Calculated properties

## cubic Ga2Co21B6 in Fm-3m
HSE06 results
remark: doubtful: the cells may be in different spin or electronic states, so their differences needn't come from the stated change
N(E) within ~0.4 eV of EF: 0.324 states/eV per atom
spin polarization around the Fermi energy: -32.68 %
highest spin magnetic moment among all atomic sites: 2.296 Bohr magnetons

## (110) tetragonal Au5Ti3 surface in P4/mmm, film thickness 7.2 Å
PBEsol+DMFT results
theoretical band gap: 0.0 eV

## orthorhombic Mo2TiWS8 in Pmm2, Re_{Mo} center (site 2 of 2), substitution level 1/4
r²SCAN+D3(BJ) results
unit-cell parameter a: 3.185 Å
b lattice parameter: 12.19 Å
c-axis length: 5.564 Å
average of the 6 shortest interatomic distances from the doping site: 2.375 Å
lattice volume change on a per-atom basis: -0.424 %

## Mg3SeTe2 in Cc, (010) surface, 6.7 Å film
WC results
theoretical band gap: 2.4 eV

## Li2UN2 in P-3m1, P substituting for N, 1 in 18
PBEsol+SOC results
remark: doubtful
N(E) within ~0.4 eV of EF: 0.834 states/eV per atom
net spin magnetisation per cell: 10.6 Bohr magnetons
highest spin magnetic moment among all atomic sites: 1.213 Bohr magnetons
largest single-atom μ_orb (magnitude): 1.418 Bohr magnetons

## tetragonal Cu2AgMg in I-4m2, V_{Cu}× center (site 2 of 2), 32-atom cell, μi = μi(pure element)
PBEsol results
defect formation enthalpy ΔHf: 0.7 eV

## tetragonal CoIr4Ru4 in I4/mmm, V_{Ir}× center, 27-atom simulation cell
PBEsol+DMFT results
largest lasting magnetic moment of any d shell in the paramagnetic regime: 0.538 Bohr magnetons
largest equal-time local magnetic moment of any d shell: 1.614 Bohr magnetons

## orthorhombic Al5Ge in Cmmm, Al_{Ge}× center, 36-atom simulation cell
r2SCAN results
N(E) within ~0.4 eV of EF: 0.384 states/eV per atom

## rhombohedral Ag3RhCa4 in R-3m, Pd_{Rh} center, substitution level 1/4
BEEF-vdW results
remark: doubtful: it includes the strain energy of another functional's geometry
substitution energy: -0.6 eV

## rhombohedral SnTlCl3 in R-3, V_{Sn}× center, 30-atom simulation cell
HISS results
theoretical widest gap in the density of states around EF: 3.127 eV
theoretical occupied-unoccupied gap: 3.127 eV

## Hf2S3Te, Sb substituting for Te in a sheet, 1 in 6
HSE06 results
work function: 5.2 eV

## tetragonal Sn2AgPdLa in P4/nmm
MACE-MPA-0 (machine-learned potential) results
second-order elastic constant C44: 29.17 GPa
Poisson's ratio (Hill): 0.359
polycrystalline longitudinal elastic wave velocity vl: 3.674 km/s
transverse elastic wave velocity in the polycrystal: 1.723 km/s
elastic-constant Debye temperature TD: 200.1 K

## monoclinic Au3BaGe in C2/m
SG4 results
N(E) within ~0.4 eV of EF: 0.386 states/eV per atom

## monoclinic BiBaBO4 in C2/m, V_{Bi}× center, 42-atom simulation cell
optB88-vdW results
net spin magnetisation per cell: 1 Bohr magnetons
highest spin magnetic moment among all atomic sites: 0.293 Bohr magnetons

## (110) tetragonal Al3Co2Nb surface in P4/mmm, film thickness 8.0 Å
HSE06 results
N(E) within ~0.2 eV of EF: 0.464 states/eV per atom

## tetragonal Ni2MoSi2 in P4/mbm, Zn_{Si} center, substitution level 1/12
PBEsol results
N(E) within ~0.4 eV of EF: 0.476 states/eV per atom

## triclinic Nb5TaAs2P4 in P1
r2SCAN results
unit-cell parameter a: 3.374 Å
b lattice parameter: 3.374 Å
c-axis length: 17.52 Å

## monoclinic Au2K3RbP2 in Pm, Ba_{K} center (site 2 of 3), substitution level 1/12
r2SCAN results
unit-cell parameter a: 6.138 Å
b lattice parameter: 6.171 Å
c-axis length: 6.270 Å
average of the 15 shortest interatomic distances from the doping site: 3.699 Å
lattice volume change on a per-atom basis: -0.893 %

## (110) tetragonal AlFe5V4 surface in P4/mmm, film thickness 4.0 Å
PBEsol results
remark: doubtful
magnetization M: 0.1 Bohr magnetons per atom

## ZrCo4Cu in F-43m, Au substituting for Cu, 1 in 4
BEEF-vdW results
N(E) within ~0.4 eV of EF: 1.193 states/eV per atom
spin polarization around the Fermi energy: -65.67 %
net spin magnetisation per cell: 18.9 Bohr magnetons
highest spin magnetic moment among all atomic sites: 1.355 Bohr magnetons

## (010) orthorhombic Sc3P surface in Pnma, film thickness 8.3 Å
PET-OMat-S (machine-learned potential) results
E_surf: 1.2 J m-2

## hexagonal AuSrSi in P63/mmc, V_{Au}× center, 24-atom cell, μi = μi(pure element)
PBEsol results
defect formation enthalpy ΔHf: 2.3 eV

## tetragonal SnAl2Ag9 in P4/mmm, Ni_{Al} center, substitution level 1/4
r2SCAN results
substitution energy: 1.0 eV

## Ir4Cu3O12 in Im-3, neutral Cu-on-Ir antisite, 38-atom cell
r²SCAN+rVV10 results
N(E) within ~0.4 eV of EF: 0.649 states/eV per atom